Simulation summary

compound & space group & system & theory & remark & result & experiment \\
\hline
TiRh & P4/mmm & +1.5% uniaxial strain along [001] & r2SCAN meta-GGA & - & average Fermi velocity 3.637 10⁵ m/s; strain energy E$_{s}$ 1.293 meV atom⁻¹; applied uniaxial stress (σ > 0 for tension) 2.551 GPa & - \\
Eu$_{2}$PBr & R$\bar{3}$m, rhombohedral & -1% [11$\bar{2}$0] uniaxial strain & DFT (PBEsol) & - & average Fermi velocity 0.500 10⁵ m/s; spin polarization around the Fermi energy 95.02 %; largest on-site spin moment 6.558 μB; strain energy E$_{s}$ 0.636 meV atom⁻¹; applied uniaxial stress (σ > 0 for tension) -0.629 GPa & - \\
lead monoselenide & Pm$\bar{3}$m, cubic & under 4 GPa pressure & SCAN & - & average Fermi velocity 5.426 10⁵ m/s & - \\
Au2CuIn & P4/mmm & on the lattice of Ni2CuIn & SCAN & doubtful & average Fermi velocity 13.11 10⁵ m/s & - \\
BaAu2 & P6/mmm & on the lattice of BaGe2 & r2SCAN meta-GGA & doubtful & average Fermi velocity 5.438 10⁵ m/s & - \\
Au$_{3}$Sn & Fm$\bar{3}$m, cubic & - & DFT-LDA & doubtful & average Fermi velocity 11.01 10⁵ m/s & - \\
Ni$_{2}$CuIn & P4/mmm, tetragonal & - & TPSS & doubtful & average Fermi velocity 4.110 10⁵ m/s & - \\
Hf$_{2}$Sn & I4/mmm, tetragonal & (001) in-plane biaxial strain of +3% & MN15-L & - & average Fermi velocity 3.530 10⁵ m/s & - \\
Au$_{2}$CuP & P4/mmm, tetragonal & - & r2SCAN meta-GGA & doubtful & average Fermi velocity 6.987 10⁵ m/s & - \\
Ni$_{2}$MnGa & I4/mmm, tetragonal & - & DFT (PBEsol) & - & average Fermi velocity 4.314 10⁵ m/s; largest on-site spin moment 3.203 μB; magnetocrystalline anisotropy energy (positive for an easy axis) -0.106 meV atom⁻¹; magnetocrystalline anisotropy energy density (positive for an easy axis) -1.461 MJ/m³; element-resolved orbital moment for the most magnetic element 0.024 μB & Ni2MnGa (L2_1, Fm-3m): ordered moment = 2.74 μB (for Mn, extrapolated to 0 K, polarised neutron scattering); Ni2MnGa (tetragonal martensite): magnetic anisotropy constant = 0.117 MJ/m³ (single crystal, below 276 K) \\
AlTaNi$_{2}$ & P4/mmm, tetragonal & - & DFT (PBEsol) & doubtful & average Fermi velocity 4.522 10⁵ m/s & - \\
WPt$_{3}$ & R$\bar{3}$m, rhombohedral & - & HSE06 hybrid DFT & doubtful & average Fermi velocity 7.052 10⁵ m/s & - \\
AlB2-type manganese diboride & P6/mmm, hexagonal & - & r2SCAN meta-GGA & not the ground state; doubtful & average Fermi velocity 3.347 10⁵ m/s; spin polarization around the Fermi energy 52.47 %; elastic stiffness coefficient c$_{12}$ 213.4 GPa; elastic stiffness coefficient c$_{13}$ 36.95 GPa; elastic stiffness coefficient c$_{33}$ 170.8 GPa; Poisson's ratio (Hill) 0.223 & - \\
VRuFeIn & F$\bar{4}$3m, cubic & fixed TaRuFeIn cell & LAK & doubtful & average Fermi velocity 3.015 10⁵ m/s; spin polarization around the Fermi energy -11.97 %; largest on-site spin moment 3.054 μB & - \\
PdCu$_{2}$Si & P4/mmm, tetragonal & - & r2SCAN meta-GGA & doubtful & average Fermi velocity 8.039 10⁵ m/s & - \\
Au$_{2}$AgSb & P4/mmm, tetragonal & - & DFT-LDA & - & average Fermi velocity 9.363 10⁵ m/s & - \\
InBi & P4/nmm & -3.6% biaxial strain in the (100) plane & HSE06 hybrid DFT & doubtful & average Fermi velocity 6.880 10⁵ m/s & - \\
RuIrCuZn & F-43m & - & DFT (PBEsol) & - & average Fermi velocity 2.247 10⁵ m/s & - \\
Hf2GaC & R3m & - & AM05 & - & average Fermi velocity 5.850 10⁵ m/s & - \\
ScPt$_{2}$Zn & P4/mmm, tetragonal & - & sX-LDA & doubtful & average Fermi velocity 9.754 10⁵ m/s & - \\
WRhNi$_{2}$ & I4/mmm, tetragonal & (100) in-plane biaxial strain of -0.5% & HSE06 hybrid DFT & - & average Fermi velocity 4.870 10⁵ m/s & - \\
PdSe & P63/mmc & - & LDA (VWN) & doubtful & average Fermi velocity 4.750 10⁵ m/s & - \\
alpha-nickel sulphide & - & (0001) biaxial strain, ε$_{∥}$ = -2.25%, ε$_{⊥}$ = 0 & DFT-LDA & doubtful & average Fermi velocity 3.858 10⁵ m/s & - \\
tetra-auricupride (AuCu) & - & -0.8% [110] uniaxial strain & WC & doubtful & average Fermi velocity 9.298 10⁵ m/s & - \\
MgIrLi$_{2}$ & F$\bar{4}$3m, cubic & - & DFT (PBEsol) & doubtful & average Fermi velocity 6.097 10⁵ m/s & - \\
Ti3Sn & Pm-3m & +1.6% biaxial strain in the (001) plane & HSE06 hybrid DFT & - & average Fermi velocity 2.305 10⁵ m/s; strain energy E$_{s}$ 3.040 meV atom⁻¹; average in-plane stress (tensile positive) 1.737 GPa & - \\
NiAu$_{3}$ & I4/mmm, tetragonal & - & rMS-RPBEl & - & average Fermi velocity 5.345 10⁵ m/s & - \\
Sr2CoGe & R3m & +2% uniaxial strain along [0001], other dimensions held & SG4 & doubtful & average Fermi velocity 2.634 10⁵ m/s & - \\
AlAg & Pmma, orthorhombic & - & r2SCAN meta-GGA & doubtful & average Fermi velocity 9.417 10⁵ m/s & - \\
TiPdSi$_{2}$ & P4/mmm, tetragonal & (001) in-plane biaxial strain of +2% & DFT (PBEsol) & doubtful & average Fermi velocity 4.229 10⁵ m/s & - \\
V$_{2}$MoFe & Fm$\bar{3}$m, cubic & - & r2SCAN+rVV10 & doubtful & average Fermi velocity 2.688 10⁵ m/s & - \\
TaNi & Pm$\bar{3}$m, cubic & fixed TaCu cell & optB88-vdW & doubtful & average Fermi velocity 3.207 10⁵ m/s & - \\